First-principles data

We ran PBEsol+DMFT on Al1 O3 Ti1 [R-3, rhombohedral] (on the lattice of TiRuO3) and found that its largest long-lived d-shell local moment in the paramagnetic state is 0.908 Bohr magnetons and its maximum instantaneous local moment of a d shell is 1.322 Bohr magnetons.
We ran PBEsol+DMFT on Ge1 Nb1 S6 Zr1 [P3m1, trigonal] and found that its largest long-lived d-shell local moment in the paramagnetic state is 0.197 Bohr magnetons, its maximum instantaneous local moment of a d shell is 1.681 Bohr magnetons and its quasiparticle mass renormalisation is 1.142.